Calculated properties

Within r2SCAN on HSE06 geometries, interstitial H in wurtzite GaN (P63mc) (charge 0, spin 1/2, about C3v symmetry, nucleus: Ga with 4 N at 1.95 Å, 3.97 Å from the atom with the most spin, mean of 3 alike) (remark: this charge is never the stable one; rough, as it's sensitive to the k-mesh; the isotropic part lacks core polarization; in a test radical the isotropic part was over 25% off the all-electron value) is found to have an isotropic ⁶⁹Ga hyperfine coupling a of 7.60 MHz and an axial ⁶⁹Ga hyperfine coupling b (A∥ = a + 2b) of 1.09 MHz. Within transition-state theory on RPBE//r2SCAN+rVV10, the etch step Cl2(g) → Cl (held as an anion, near the surface but with no covalent bond to it) + Cl (on the site's own Si and its neighbour Ge), with the surface's Si-Ge parted (the first reaction of Cl2 near the Si-Ge back bond of (*Ge)(*GeCl)(*Si)SiCl) on Si0.5Ge0.5(100)-(2×1) surface, each dimer atom capped by one Cl (in-plane supercell area: 1.22 nm2) (remark: r2SCAN+rVV10 missed its lab check on barriers; another bond may react more easily; one random arrangement of the alloy) is found to have a log10 of the rate of crossing the barrier in s⁻¹ (from the gas at 1 Torr, per free site, 25 °C) of -17.2, a log10 of the rate of crossing the barrier in s⁻¹ (from the gas at 1 Torr, per free site, 250 °C) of -8.7 and a log10 of the rate of crossing the barrier in s⁻¹ (from the gas at 1 Torr, per free site, 600 °C) of -4.1. Within PBEsol + Boltzmann transport with a constant mean free path, the Hg-Cd compound Hg2Cd (I4/mmm) (structure optimized with r2SCAN) (remark: not checked against measurements; the lattice has imaginary phonons at 295 K in one or more functionals) is found to have a transverse orbital magnetoresistance Δρ/ρ (averaged over three axes, with field times mean free path at 100 T nm) of 2.0 %, a transverse orbital magnetoresistance Δρ/ρ (averaged over three axes, with field times mean free path at 1000 T nm) of 42 %, a longitudinal orbital magnetoresistance Δρ/ρ (averaged over three axes, with field times mean free path at 100 T nm) of 1.4 % and a longitudinal orbital magnetoresistance Δρ/ρ (averaged over three axes, with field times mean free path at 1000 T nm) of 24 %. Tetrakis(dimethylamido)hafnium adsorbed on a full inhibitor layer of ethanol (bound by EtOH + OH* → C2H5O* + H2O; 4.1 per nm²) on amorphous TiO2 surface bearing 4.1 OH groups per nm² (1.46 nm² periodic slab model) was studied in transition-state theory on HSE06-D3(BJ)//r2SCAN+rVV10 (remark: not checked against measurements; one patch of a glass that a learned potential made; with estimated vibrations), where its Arrhenius activation energy of molecular desorption (250 °C) equals 1.59 eV, its log10 of the rate constant of molecular desorption in s⁻¹ (150 °C) equals 4.0, its log10 of the rate constant of molecular desorption in s⁻¹ (250 °C) equals 7.6 and its log10 of the rate constant of molecular desorption in s⁻¹ (350 °C) equals 10.1. A surface O atom (bonded to H and Ir, and to Si of the adsorbate; donating an H bond to Cl; 1.0 Å above the adsorbate-free surface's top heavy atom) beside reacted SiHCl3 (split into Cl2Si (on Ir and O), H (on O) and Cl (on Ir)) on Ir(111) surface with a 1/4 ML (2×2) oxygen overlayer in fcc hollow sites (0.98 nm⁻² coverage) was studied in RPBE ΔSCF on r2SCAN+rVV10 geometries (remark: its lab check passed, but had no case like this; other products may be lower), where its core-level O 1s binding energy (from the Fermi level, calibrated to one measured line) equals 531.57 eV. Boron interstitial at an intrinsic-type stacking fault with (111) fault plane in Al (Fm-3m) (with respect to its lowest-energy site in the bulk) was studied in PBEsol on rescaled r2SCAN geometries (VASP) (remark: not checked against measurements), where its site energy (0.0 Å from the fault's middle, beside 6 Al) equals -0.436 eV. An O atom (bonded to 2 In and 1 Zn; 1.81 Å from the defect) at interstitial H (charge +1; as a hydroxyl; nearest metals In at 2.5 Å, Zn at 2.5 Å, Zn at 2.5 Å, Zn at 2.7 Å and In at 2.8 Å) in a-InGaZnO (In:Ga:Zn = 1:1:4) was studied in LAK on r2SCAN geometries (remark: such values missed their lab check; a learned potential made the glass; includes a lasting rearrangement of the glass), where its quadrupole coupling C_Q of ¹⁷O equals 3.09 MHz. a neutral Mg atom interacting with a neutral Y atom in vacuum (lowest-energy electronic solution found, interaction potential in units of the bare nucleus–nucleus Coulomb energy) was studied in scalar-relativistic r2SCAN (remark: not checked against measurements), where its screening function (1.1 Å apart) equals 0.0112, its screening function (1.2 Å apart) equals 0.00851, its screening function (1.3 Å apart) equals 0.00640, its screening function (1.4 Å apart) equals 0.00482, its screening function (1.5 Å apart) equals 0.00366 and its screening function (1.6 Å apart) equals 0.00282.